At the PBEsol level, AgAu4AlSn2 (Pmm2) shows a formation energy per atom of -0.08 eV/atom.